Experiment gives SiC (F-43m) a Debye temperature of 1200 K (3C, quoted as acoustic-phonon Debye temperature, approximate).
Task: estimate the MACE-MPA-0 (machine-learned potential) result for 3C-SiC.
Answer: θ$_{D}$^el 1065 K

Task: estimate the GGA-PBE result for Na$_{2}$SbNbO$_{6}$ (Fm$\bar{3}$m).
Answer: computed VBM–CBM gap 2.49 eV

Task: estimate the HSE06@PBE result for a (110) film of GaAs (thickness ≈ 8 Å).
Answer: conduction band minimum below the vacuum level 3.67 eV

Q: What does LDA give for Zn$_{2}$SO (P$\bar{4}$m2)?
A: The average volume per atom is 14.8 Å³ per atom.

Task: estimate the optB88-vdW result for Cd$_{3}$PbSe$_{4}$ (Pm$\bar{3}$m).
Answer: K$_{0}$ 55 GPa

Task: estimate the GGA-PBE result for aluminum incorporated on the silicon sublattice (AlSi) in MgSiO$_{3}$ (R32) (1 out of 8).
Answer: cell parameter a 4.912 angstrom, c-axis lattice parameter 12.96 angstrom, average distance from the impurity site to the 6 nearest atoms 1.932 angstrom and change in average atomic volume 1.201 %

Q: What does GGA-PBEsol give for ordered AlP$_{0.5}$As$_{0.5}$ (R3m) (biaxially strained by -1% in the (0001) plane ({111} in cubic notation))?
A: The cell parameter a is 3.902 angstrom and the c-axis lattice parameter is 19.42 angstrom.

Task: estimate the optB88-vdW result for a neutral H interstitial defect in W₂SSeTe₂ (P3m1) (24 atoms/cell).
Answer: computed max. energy gap near E$_{F}$ 0.459 eV and computed HOMO-LUMO gap 0.000 eV

Q: What does GGA-PBE give for a neutral aluminum vacancy (VAl) in SrCaAl$_{2}$O$_{6}$ (P4/mmm) (30 atoms per supercell, pure elements as reference)?
A: The formation enthalpy is 11.70 eV.

Q: What does GGA-PBE give for carbon incorporated on the nitrogen sublattice (CN) in ordered Hf$_{0.5}$Zr$_{0.5}$N (P$\bar{6}$m2) (x_C = 5.56%)?
A: The cell parameter a is 3.176 angstrom, the c-axis lattice parameter is 5.476 angstrom, the average distance from the impurity site to the 6 nearest atoms is 2.283 angstrom and the change in average atomic volume is 0.394 %.

Q: What does MACE-MPA-0 (machine-learned potential) give for the MgPtO$_{2}$ (11$\bar{2}$0) surface (R$\bar{3}$m) (film 7.4 angstroms in thickness)?
A: The γ$_{surf}$ is 0.85 J/m^2.

Q: What does PET-OMAD-S (machine-learned potential) give for Zn$_{8}$SeS$_{3}$Te$_{4}$ (I$\bar{4}$m2)?
A: The average volume per atom is 23.8 Å³ per atom.

Q: What does r²SCAN give for the TaMoC$_{2}$ (11$\bar{2}$0) surface (P$\bar{6}$m2) (film 4.4 angstroms in thickness)?
A: The mean nearest-neighbour distance is 2.086 angstrom, the film thickness measured between the outermost atomic centers is 2.770 angstrom and the shortest interatomic distance is 2.034 angstrom.

Task: estimate the WC result for the FeCoNi (100) surface (I4mm) (film 4.9 angstroms in thickness).
Answer: magnetic moment per atom 1.71 μB/atom

Task: estimate the LDA result for a sheet of Na2H6SnO6 (R-3) (1 layer).
Answer: IP 6.20 eV

Q: What does GGA-PBE give for molybdenum incorporated on the tungsten sublattice (MoW) in chi-WCo$_{3}$ (1 out of 6)?
A: The ΔE$_{sub}$ is 0.10 eV.

Task: estimate the HSE result for a sheet of ScVAs$_{2}$Br$_{2}$ (Pm) (1L) (remark: doubtful).
Answer: IP 5.52 eV

Task: estimate the SevenNet-0 (machine-learned potential) result for Sr$_{5}$Sb$_{2}$PO$_{12}$ (P$\bar{1}$).
Answer: θ$_{D}$^el 421.0 K

Q: What does vdW-DF-C09 give for the Ni$_{2}$GaBi (100) surface (Pmn2$_{1}$) (film 8.1 angstroms in thickness)?
A: The work function is 4.28 eV.

Q: What does HSE06@PBE give for Na3YCl6 (R-3)?
A: The computed lowest direct band-gap energy E$_{dir}$ is 7.004 eV.

Q: What does SCAN give for Sr$_{3}$Ca$_{5}$In$_{2}$Bi$_{2}$ (Fmm2)?
A: The N(E) within ~0.4 eV of E$_{F}$ is 0.598 states/eV per atom.

Measurements on undoped ZnS0.5Te0.5 (alloy) find a band gap of 2.36 eV.
Q: What does HSE06@PBE give for a neutral tellurium vacancy (VTe) in ordered ZnS$_{0.5}$Te$_{0.5}$ (P$\bar{4}$m2) (calculated in a cell of 32 atoms)?
A: The computed max. energy gap near E$_{F}$ is 1.999 eV and the computed HOMO-LUMO gap is 1.999 eV.

Q: What does GGA-PBEsol give for ordered Ge$_{0.75}$Si$_{0.25}$ (P$\bar{1}$)?
A: The cell parameter a is 3.979 angstrom, the unit-cell edge length b is 6.874 angstrom and the c-axis lattice parameter is 6.881 angstrom.

Task: estimate the AM05 result for a neutral silicon vacancy (VSi) (site 1 of 3) in HfTiZr$_{2}$Si$_{4}$O$_{16}$ (C2) (calculated in a cell of 24 atoms).
Answer: net magnetic moment of the simulation cell (spin only) 4 μB and maximum atom-resolved spin moment 0.577 μB

Task: estimate the MACE-MPA-0 (machine-learned potential) result for KCdCl$_{3}$ (Pm$\bar{3}$m).
Answer: average volume per atom 29.2 Å³ per atom

Experiment gives bulk CdSnP2 (chalcopyrite, I-42d) a band gap of 1.17 eV (direct, lowest interband transition A).
Task: estimate the WC result for the CdSnP$_{2}$ chalcopyrite (110) surface (film 8.3 angstroms in thickness).
Answer: computed lowest direct band-gap energy E$_{dir}$ 1.086 eV

Task: estimate the GGA-PBEsol result for CoNiCu (I4mm).
Answer: N(E) within ~0.2 eV of E$_{F}$ 0.907 states/eV per atom, mean Fermi velocity ⟨v$_{F}$⟩ 3.111 10⁵ m/s, spin polarization around the Fermi energy -64.54 % and maximum atom-resolved spin moment 1.680 μB

Q: What does GGA-PBEsol give for the (110) surface of Mo (Im-3m) (11.2 Å film)?
A: The N(E) within ~0.2 eV of E$_{F}$ is 0.837 states/eV per atom.

Q: What does GGA-PBEsol give for SnGe2N4 (Imma)?
A: The computed max. energy gap near E$_{F}$ is 0.725 eV and the computed HOMO-LUMO gap is 0.725 eV.

Q: What does RPBE give for the W$_{3}$Ge$_{2}$Si$_{4}$ (100) surface (C2/m) (film 6.0 angstroms in thickness)?
A: The N(E) within ~0.2 eV of E$_{F}$ is 0.393 states/eV per atom.

Task: estimate the B3LYP result for a neutral selenium vacancy (VSe) in ordered MoSe$_{0.5}$Te$_{1.5}$ (P3m1) (calculated in a cell of 24 atoms) (remark: doubtful: the run may have ended in a false, metastable or unconverged electronic or spin state).
Answer: computed HOMO-LUMO gap 0.000 eV, net magnetic moment of the simulation cell (spin only) 0.500 μB and maximum atom-resolved spin moment 0.170 μB

Q: What does r²SCAN give for tin incorporated on the titanium sublattice (SnTi) in ordered Hf$_{0.5}$Ti$_{0.5}$N (P$\bar{6}$m2) (1 out of 9)?
A: The N(E) within ~0.4 eV of E$_{F}$ is 0.316 states/eV per atom.